- chalcopyrite GaInSb2, aluminum dopant on an indium site, 1 in 8: DFT (LDA) (remark: doubtful: it includes the strain energy of another functional's geometry) substitution energy -0.07 eV
- RhClI2, selenium dopant on an iodine site in a sheet, 1 in 16: DFT (LDA) (remark: doubtful: it includes the strain energy of another functional's geometry) substitution energy 1.21 eV